mBEEF predicts that Mo₈CP₃ in P422 (remark: doubtful: it includes the strain energy of another functional's geometry) has a ΔH_mix relative to Mo₂P (I4/mcm) and Mo₂C (I4/mcm) of 40.81 meV per atom.